Simulation summary

Crystal & Symmetry & System & Method & Remark & Energy of formation [eV] \\
\hline
PtSrO$_{3}$ & No. 63 & neutral O vacancy (VO) (4-fold site), 30-atom cell, from the pure elements & DFT-PBEsol & doubtful & 2.8 \\
Hf3PtS8 & - & neutral S vacancy (site 2 of 4) in a sheet, 36-atom cell, from the pure elements & PET-OMat-S (machine-learned potential) & - & 2.4 \\